DFT results

formula & case & theory & result \\
\hline
gaseous GaEt2 & name: diethylgallium & ωB97X-D3(BJ) & zero-point energy 3.505 eV \\
gaseous SiF2(OiPr)⁺ & singlet, cation of: difluoro(isopropoxo)silicon & ωB97X-D3(BJ) & zero-point energy 2.891 eV \\
gaseous GeHMe3⁺ & doublet, cation of: trimethylgermane & ωB97X-D3(BJ) & zero-point energy 3.128 eV \\
gaseous PCl2(OSiMe3)⁻ & doublet, anion of: dichloro(trimethylsiloxy)phosphine & ωB97X-D3(BJ) & zero-point energy 3.219 eV \\
gaseous SbPhCl2⁻ & doublet, anion of: dichloro(phenyl)antimony & ωB97X-D3(BJ) & zero-point energy 2.519 eV \\
gaseous TiBr2 & name: titanium dibromide & ωB97X-D3(BJ) & zero-point energy 0.041 eV \\
gaseous SnMe3(Me-amd)⁺ & doublet, cation of: (N,N'-dimethylacetamidinato)trimethyltin & ωB97X-D3(BJ) & zero-point energy 6.529 eV \\
gaseous YO⁻ & singlet, anion of: yttrium monoxide & ωB97X-D3(BJ) & zero-point energy 0.051 eV; harmonic wavenumber 823 cm-1 \\